r2SCAN on r2SCAN+rVV10 geometries gives reacted H2S (split into S (on Ta) and 2 × H (on Ta)) on bare (110)-oriented tantalum surface (θ = 0.81 nm⁻²) (remark: other products may be lower) a surface work function in the presence of the adsorbate of 4.87 eV.

r2SCAN on r2SCAN+rVV10 geometries predicts that intact adsorbed CF3 on Ru(0001), with a quarter layer of O in hcp hollows (2×2) (coverage 0.99 per nm²) has a surface work function in the presence of the adsorbate of 5.73 eV.

r2SCAN on r2SCAN+rVV10 geometries predicts that intact adsorbed CH2 on clean TiN(100) (θ = 0.86 nm⁻²) has a surface work function in the presence of the adsorbate of 2.77 eV.

r2SCAN on r2SCAN+rVV10 geometries gives intact adsorbed H2O on bare Cu(100) (coverage 0.99 per nm²) a surface work function in the presence of the adsorbate of 4.16 eV.

r2SCAN on r2SCAN+rVV10 geometries gives the adsorbed product of the step TiCl4 → TiCl3* + Cl* on bare Ir(111) (coverage 0.98 per nm²) (remark: the product may have lower forms) a surface work function in the presence of the adsorbate of 5.39 eV.